HSE06//r2SCAN+rVV10 gives the reaction H(surface) + 1/2 Cl2(g) → Cl(surface) + 1/2 H2(g) on H-terminated Ge(100)-(2×1), one H per dimer atom, after substituting Cl for 6.3 H per nm² (1.28 nm² supercell) (remark: r2SCAN+rVV10 missed its lab check on metals) a mean reaction energy (from zero up to this coverage) of -1.40 eV. r2SCAN+rVV10 gives the reaction O(surface) + 2 HBr(g) → 2 Br(surface) + H2O(g) on rearranged bare monoclinic ZrO₂(001) after replacement of 5.6 O/nm² with 2 Br each (1.07 nm² supercell) (remark: not checked against measurements; a rebuilt layer, which a real surface needn't reach) a mean reaction energy (from zero up to this coverage) of -1.31 eV and a mean reaction energy (from 2.8 per nm² up to this coverage) of -0.65 eV.